Calculated properties

We ran r2SCAN ΔSCF on HSE06 geometries on an As atom (bonded to 1 H at 1.52 Å, 1 Ga at 2.50 Å and 1 In at 2.65 Å; bonded to the added H; 0.8 Å into the In0.5Ga0.5As from the interface) at a regular As-As bond with added 2 H (charge 0; 1.2 Å into the In0.5Ga0.5As from the interface) in a stack of overlayer of Al₂O₃ on (001)-oriented In₀.₅Ga₀.₅As terminated by arsenic atoms (remark: atoms' shifts narrowly missed their lab check; one small model of the interface; the alloy is an ordered stand-in; atoms move off their sites) and found that its As 3d binding energy minus its average over interior sites of the In₀.₅Ga₀.₅As without the defect is 0.36 eV.